First-principles data

Cr at the bcc Mo Σ5 (310)[001] symmetric tilt GB, one solute atom per 0.78 nm²
functional: RPBE
remark: the same calculation in r2SCAN missed its lab check
ΔE_seg for the most stable segregation site, bulk Mo substitutional reference (negative = attractive): -0.17 eV